DFT results

Within hybrid DFT (HSE06), orthorhombic K2TiO3 (Cmcm) is found to have a calculated minimum direct band gap of 5.19 eV.
The (11-20) surface of GaTeBr (P3m1) was studied in r2SCAN+D4, where its surface energy σ equals 0.4 J/m^2.
Within DFT (r2SCAN), monoclinic BaYSnP3 (C2/m) (spin-unpolarized) is found to have a calculated density of 4.38 g/cc and a cohesive energy of 4.30 eV/atom.
pyrite-type RhSe2 was studied in r2SCAN+D3, where its bulk modulus equals 130 GPa.
Within QSGW with the vertex, orthorhombic SiC (Pbca) is found to have a QP energy gap at the vertex-corrected QSGW level of 4.11 eV and a minimum direct band gap from QSGW with vertex corrections of 4.49 eV. Experiment gives SiC (cubic, F-43m) a smallest direct gap of 6.0 eV (300 K). Experiment gives SiC (phase not stated) a band gap of 2.3 eV (298 K, one of two polymorphs).
trigonal CsLu2CuTeSe3 (P3m1) was studied in r2SCAN+rVV10, where its calculated density equals 6.79 g/cc, its E_compound − E_competing phases equals 92 meV per atom and its cohesive energy equals 4.62 eV/atom.
Within DFT (r2SCAN), tetragonal LaNiSi (I41md) is found to have a weighted surface energy γ̄ (Wulff shape) of 1.19 J/m^2, a particle flatness (Wulff model) of 1, a crystal elongation from the Wulff construction of 1.1, a Wulff shape sphericity Ψ of 0.94 and a formation energy E_f of 5 nm NPs of -0.541 eV/atom.
Within hybrid DFT (HSE06), monoclinic Sr15Ti16SnO48 (Cm) is found to have a calculated electronic band gap of 2.7 eV.